Q: What does r2SCAN-D4//ωB97X-D3(BJ) give for the Y(NCO)2⁺ + NCO⁻ channel in the electron-impact ion-pair dissociation of gas-phase Y(NCO)3 (remark: not checked against measurements)?
A: The thermochemical threshold at 0 K is 8.11 eV.

Task: estimate the B2GP-PLYP-D3(BJ)//ωB97X-D3(BJ) result for the gas-phase dissociative electron attachment e⁻ + BMe2(dmp) → BMe(dmp) + CH3⁻ (dmp: 3-dimethylaminopropyl) (remark: not checked against measurements).
Answer: thermochemical threshold at 0 K 4.01 eV

Q: What does ωB97M-V//ωB97X-D3(BJ) give for the gas-phase dissociative ionization e⁻ + CoFCl(tmeda) → CoFCl⁺ + tmeda + 2 e⁻ (tmeda: tetramethylethylenediamine) (remark: not checked against measurements)?
A: The thermochemical threshold at 0 K is 13.22 eV.

Q: What does ωB97M-V//ωB97X-D3(BJ) give for the gas-phase dissociative electron attachment e⁻ + NbCl4(OiPr) → NbCl4 + OiPr⁻ (remark: not checked against measurements)?
A: The thermochemical threshold at 0 K is 1.54 eV.

Task: estimate the r2SCAN-D4//ωB97X-D3(BJ) result for the gas-phase ion-pair formation e⁻ + FeCp(SiH3)(CO)2 → Fe(SiH3)(CO)2⁺ (rearranged) + Cp⁻ + e⁻ (remark: not checked against measurements; the double hybrid and the other functionals disagree).
Answer: thermochemical threshold at 0 K 10.26 eV

Q: What does B2GP-PLYP-D3(BJ)//ωB97X-D3(BJ) give for the gas-phase dissociative ionization e⁻ + BMe3(PMe3) → BMe3 + PMe3⁺ + 2 e⁻ (remark: not checked against measurements)?
A: The thermochemical threshold at 0 K is 8.40 eV.

Q: What does CCSD(T)//ωB97X-D3(BJ) give for the gas-phase dissociative ionization e⁻ + Si(tBu)Cl3 → Si(tBu)Cl2⁺ + Cl + 2 e⁻ (remark: not checked against measurements)?
A: The thermochemical threshold at 0 K is 11.83 eV.

Task: estimate the B2GP-PLYP-D3(BJ)//ωB97X-D3(BJ) result for the gas-phase dissociative ionization e⁻ + Ti(NCO)(NMe2)3 → Ti(NMe2)3 + NCO⁺ + 2 e⁻ (remark: not checked against measurements).
Answer: thermochemical threshold at 0 K 17.04 eV

Q: What does CCSD(T)//ωB97X-D3(BJ) give for e + MoO2Cl2(OH2) → O + MoOCl2(OH2)+ + 2e (dissociative ionization, gas phase) (remark: not checked against measurements; some of this molecule's thresholds have a large triples correction)?
A: The thermochemical threshold at 0 K is 13.78 eV.

Task: estimate the r2SCAN-D4//ωB97X-D3(BJ) result for the gas-phase dissociative electron ionization of CoCl2(thf) with loss of Cl⁺, leaving neutral CoCl(thf) and 2 outgoing electrons (thf: tetrahydrofuran) (remark: not checked against measurements).
Answer: thermochemical threshold at 0 K 16.85 eV

Task: estimate the PBE0-D3(BJ)//ωB97X-D3(BJ) result for the gas-phase dissociative electron attachment e⁻ + PCl2(hmds) → PCl(hmds) + Cl⁻ (hmds: bis(trimethylsilyl)amido) (remark: not checked against measurements).
Answer: thermochemical threshold at 0 K -0.17 eV

Task: estimate the CCSD(T)//ωB97X-D3(BJ) result for the gas-phase dissociative ionization e⁻ + AlMe2(OSiMe3) → AlMe(OSiMe3) + CH3⁺ + 2 e⁻ (remark: not checked against measurements).
Answer: thermochemical threshold at 0 K 13.35 eV